At the transition-state theory on RPBE level, a single In adatom at an A step (with a square microfacet) of Ni(111) (remark: the same calculation in r2SCAN+rVV10 missed its lab check on barriers; the prefactor is assumed, and may be tenfold off) shows a rate per path of descending the step by exchange (25 °C) of 2.0 s⁻¹, a rate per path of descending the step by exchange (100 °C) of 430 s⁻¹, a rate per path of descending the step by exchange (250 °C) of 190000 s⁻¹ and a rate per path of descending the step by exchange (400 °C) of 5.6e+06 s⁻¹.
According to transition-state theory on RPBE, an isolated Zn adatom at the A step of stepped Co(0001) (square microfacet) (remark: the same calculation in r2SCAN+rVV10 missed its lab check on barriers; the prefactor is assumed, and may be tenfold off) has a rate per path of descending the step by exchange (25 °C) of 3.4 s⁻¹, a rate per path of descending the step by exchange (100 °C) of 710 s⁻¹, a rate per path of descending the step by exchange (250 °C) of 310000 s⁻¹ and a rate per path of descending the step by exchange (400 °C) of 8.9e+06 s⁻¹.
According to transition-state theory on PBEsol, an isolated Mn adatom at the A step of stepped Hf(0001) (square microfacet) (remark: the same calculation in r2SCAN+rVV10 missed its lab check on barriers; functionals disagree on its spin; the prefactor is assumed, and may be tenfold off) has a rate per path of descending the step by exchange (25 °C) of 460000 s⁻¹, a rate per path of descending the step by exchange (100 °C) of 9.4e+06 s⁻¹, a rate per path of descending the step by exchange (250 °C) of 3e+08 s⁻¹ and a rate per path of descending the step by exchange (400 °C) of 2e+09 s⁻¹.
According to transition-state theory on r2SCAN+rVV10 with PBEsol's prefactor, a lone Sn adatom on stepped Rh(111) at the B step (triangular microfacet) (remark: this method missed its lab check on barriers; the slab's magnetism may be an artefact; the prefactor is assumed, and may be tenfold off) has a rate per path of descending the step by exchange (25 °C) of 3700 s⁻¹, a rate per path of descending the step by exchange (100 °C) of 200000 s⁻¹, a rate per path of descending the step by exchange (250 °C) of 1.9e+07 s⁻¹ and a rate per path of descending the step by exchange (400 °C) of 2.3e+08 s⁻¹.
According to transition-state theory on r2SCAN+rVV10, a lone Cr adatom on stepped Ag(111) at the B step (triangular microfacet) (remark: this method missed its lab check on barriers; the prefactor is assumed, and may be tenfold off; only a scale, as the barrier is under 3 kT) has a rate per path of descending the step by exchange (400 °C) of 1e+11 s⁻¹.
According to transition-state theory on RPBE with r2SCAN+rVV10's prefactor, an isolated Mg adatom at the A step of stepped Cu(111) (square microfacet) (remark: the same calculation in r2SCAN+rVV10 missed its lab check on barriers; the prefactor is assumed, and may be tenfold off) has a rate per path of descending the step by exchange (25 °C) of 140000 s⁻¹, a rate per path of descending the step by exchange (100 °C) of 3.8e+06 s⁻¹, a rate per path of descending the step by exchange (250 °C) of 1.6e+08 s⁻¹ and a rate per path of descending the step by exchange (400 °C) of 1.3e+09 s⁻¹.
According to transition-state theory on PBEsol with r2SCAN+rVV10's prefactor, a single In adatom at a close-packed step of Au(100) (remark: the same calculation in r2SCAN+rVV10 missed its lab check on barriers; the prefactor is assumed, and may be tenfold off) has a rate per path of descending the step by exchange (25 °C) of 4700 s⁻¹, a rate per path of descending the step by exchange (100 °C) of 280000 s⁻¹, a rate per path of descending the step by exchange (250 °C) of 2.8e+07 s⁻¹ and a rate per path of descending the step by exchange (400 °C) of 3.7e+08 s⁻¹.
According to transition-state theory on RPBE with r2SCAN+rVV10's prefactor, a single Sb adatom at a close-packed step of W(110) (remark: the same calculation in r2SCAN+rVV10 missed its lab check on barriers; the prefactor is assumed, and may be tenfold off) has a rate per path of descending the step by exchange (25 °C) of 3e-15 s⁻¹, a rate per path of descending the step by exchange (100 °C) of 7.4e-10 s⁻¹, a rate per path of descending the step by exchange (250 °C) of 0.0010 s⁻¹ and a rate per path of descending the step by exchange (400 °C) of 2.6 s⁻¹.
At the transition-state theory on r2SCAN+rVV10 level, a single Zr adatom at a close-packed step of Mo(110) (remark: this method missed its lab check on barriers; the slab's magnetism may be an artefact; the prefactor is assumed, and may be tenfold off) shows a rate per path of descending the step by exchange (25 °C) of 6e-05 s⁻¹, a rate per path of descending the step by exchange (100 °C) of 0.12 s⁻¹, a rate per path of descending the step by exchange (250 °C) of 710 s⁻¹ and a rate per path of descending the step by exchange (400 °C) of 87000 s⁻¹.
At the transition-state theory on PBEsol level, a lone Co adatom on stepped Pd(111) at the B step (triangular microfacet) (remark: the same calculation in r2SCAN+rVV10 missed its lab check on barriers; the adatom is metastable, as it's lower once it enters or rearranges the surface; the prefactor is assumed, and may be tenfold off; only a scale, as the barrier is under 3 kT) shows a rate per path of descending the step by exchange (250 °C) of 2.1e+11 s⁻¹ and a rate per path of descending the step by exchange (400 °C) of 3.8e+11 s⁻¹.
At the transition-state theory on RPBE with PBEsol's prefactor level, a lone Mg adatom on stepped Pt(111) at the B step (triangular microfacet) (remark: the same calculation in r2SCAN+rVV10 missed its lab check on barriers; the program warned about an electronic state; the prefactor is assumed, and may be tenfold off) shows a rate per path of descending the step by exchange (25 °C) of 13 s⁻¹, a rate per path of descending the step by exchange (100 °C) of 2600 s⁻¹, a rate per path of descending the step by exchange (250 °C) of 1.1e+06 s⁻¹ and a rate per path of descending the step by exchange (400 °C) of 2.9e+07 s⁻¹.
According to transition-state theory on r2SCAN+rVV10 with PBEsol's prefactor, an isolated Mg adatom at the A step of stepped Ti(0001) (square microfacet) (remark: this method missed its lab check on barriers; the prefactor is assumed, and may be tenfold off) has a rate per path of descending the step by exchange (25 °C) of 0.00036 s⁻¹, a rate per path of descending the step by exchange (100 °C) of 0.58 s⁻¹, a rate per path of descending the step by exchange (250 °C) of 2600 s⁻¹ and a rate per path of descending the step by exchange (400 °C) of 280000 s⁻¹.